DFT results

ordered Zr₀.₅Ti₁.₅Ni₂InSb in C2, #5 was studied in DFT-PBEsol, where its formation energy equals -0.55 eV/atom. Within SevenNet-l3i5 (machine-learned potential), PdCo₄ in C2/m, #12 is found to have a formation energy of 0.03 eV/atom.